1. Al2Ir (P4/mmm): SCAN density of electronic states g(E) within roughly 0.2 eV on either side of the Fermi level 0.301 states/eV per atom
2. InGaSb2 (P3m1), -1% biaxial strain in the (0001) plane: rSCAN V/N 31.7 Å³ per atom
3. h-MgO: PBE+D3(BJ) relative energy (rocksalt phase = 0) 82.08 meV atom⁻¹
4. GaAl₂B₂N₅ (R3m, rhombohedral): r2SCANh calculated energy gap 3.96 eV